Calculations on a pair of neutral Li and Cr atoms in vacuum (best candidate found for the electronic ground state) with scalar-relativistic r2SCAN yield an energy of the second-lowest electron configuration found relative to the lowest at r = 1.6 Å of 0.88 eV, an energy of the second-lowest electron configuration found relative to the lowest at r = 1.8 Å of 0.89 eV, an energy of the second-lowest electron configuration found relative to the lowest at r = 2 Å of 0.83 eV and an energy of the second-lowest electron configuration found relative to the lowest at r = 2.2 Å of 0.77 eV.
With scalar-relativistic r2SCAN, we obtain for a pair of neutral Li and Cu atoms in vacuum (best candidate found for the electronic ground state) an energy of the second-lowest electron configuration found relative to the lowest at r = 0.07 Å of 0.72 eV, an energy of the second-lowest electron configuration found relative to the lowest at r = 0.1 Å of 0.73 eV, an energy of the second-lowest electron configuration found relative to the lowest at r = 0.125 Å of 0.70 eV, an energy of the second-lowest electron configuration found relative to the lowest at r = 0.15 Å of 0.65 eV, an energy of the second-lowest electron configuration found relative to the lowest at r = 0.2 Å of 0.40 eV and an energy of the second-lowest electron configuration found relative to the lowest at r = 0.25 Å of 0.23 eV.
Calculations on a pair of neutral Zn and Mo atoms in vacuum (best candidate found for the electronic ground state) with scalar-relativistic r2SCAN yield an energy of the second-lowest electron configuration found relative to the lowest at r = 0.8 Å of 0.40 eV, an energy of the second-lowest electron configuration found relative to the lowest at r = 0.9 Å of 0.32 eV, an energy of the second-lowest electron configuration found relative to the lowest at r = 1 Å of 0.01 eV, an energy of the second-lowest electron configuration found relative to the lowest at r = 1.1 Å of 0.24 eV, an energy of the second-lowest electron configuration found relative to the lowest at r = 1.2 Å of 0.23 eV and an energy of the second-lowest electron configuration found relative to the lowest at r = 1.3 Å of 0.56 eV.
With scalar-relativistic r2SCAN, we obtain for a pair of neutral Mo and Lu atoms in vacuum (best candidate found for the electronic ground state) an energy of the second-lowest electron configuration found relative to the lowest at r = 0.35 Å of 0.10 eV, an energy of the second-lowest electron configuration found relative to the lowest at r = 0.4 Å of 0.88 eV, an energy of the second-lowest electron configuration found relative to the lowest at r = 0.8 Å of 0.72 eV, an energy of the second-lowest electron configuration found relative to the lowest at r = 1.2 Å of 0.68 eV, an energy of the second-lowest electron configuration found relative to the lowest at r = 1.4 Å of 0.59 eV and an energy of the second-lowest electron configuration found relative to the lowest at r = 1.6 Å of 0.48 eV.